First-principles data

| Crystal | Case | Theory | Remark | Result |
|---|---|---|---|---|
| α-cristobalite SiO<sub>2</sub>(101) slab with single (Q3) silanols at a coverage of 4.9 nm⁻² | O atom (in C2H6InO3; bonded to 2 O) of the adsorbed product of the step O-InMe2* + O3 → O-InMe(CH2-OOOH)* (earlier: InMe3 binds at O-H and loses Me as CH4), surface coverage 0.61 nm⁻² | r²SCAN ΔSCF on r²SCAN+rVV10 geometries | its lab check passed, but had no case like this; the product may have lower forms; less sure, as electrons probably drifted into a level that the hole pulls down | core-level O 1s binding energy (from the vacuum level of the adsorbate-free surface, calibrated to one measured line) 540.25 eV; core-level O 1s binding-energy shift (relative to the substrate's own line) 2.28 eV; final-state (screening) part of the O 1s shift (relative to the substrate's own line) -0.80 eV |
| amorphous InGaZnO<sub>4</sub> with a low mass density of 5.53 g cm⁻³ | Zn atom (bonded to 4 O at 1.91 to 2.06 Å), defect-free, melt-quenched sample 4 | HSE06 on r²SCAN geometries | such values missed their lab check; a learned potential made the glass | quadrupole coupling C_Q of ⁶⁷Zn -9.7 MHz |